Simulation summary

When an O atom (neighbours Zn at 1.92 Å (which has 4 O), Zn at 1.94 Å (4 O), In at 2.04 Å (5 O)) in amorphous InGaZnO₄ with a low mass density of 4.75 g cm⁻³ (pristine structure from quench run 1, 1 eV line broadening, absolute energy scale set by the measured peak of ZnO) is calculated with LAK with a full core hole on r2SCAN geometries (remark: not checked against measurements; a learned potential made the glass), the peak cross-section of the O K-edge absorption (1st of 3 peaks) is 0.84 Mb, the peak cross-section of the O K-edge absorption (2nd of 3 peaks) is 0.81 Mb and the peak cross-section of the O K-edge absorption (3rd of 3 peaks) is 0.49 Mb.